Computed values

r²SCAN+rVV10 predicts that a surface Ru atom (bonded to H, 6 Al and 4 Ru, and to C and Pt of the adsorbate; 0.3 Å above the adsorbate-free surface's top heavy atom) beside intact adsorbed Pt(MeCp)Me3 on clean RuAl(110) (adsorbed at a surface density of 1.00 × 10¹⁴ per cm²) (remark: partly dissociated, with a bond stretched by over 18%; at best metastable, as a reacted form is lower) has a bond length Ru-H of 1.82 Å, a shortest bond length Ru-Al of 2.56 Å, a longest bond length Ru-Al of 2.77 Å, a shortest bond length Ru-Ru of 2.91 Å, a longest bond length Ru-Ru of 3.15 Å and a bond length Ru-C (to the adsorbate) of 2.23 Å.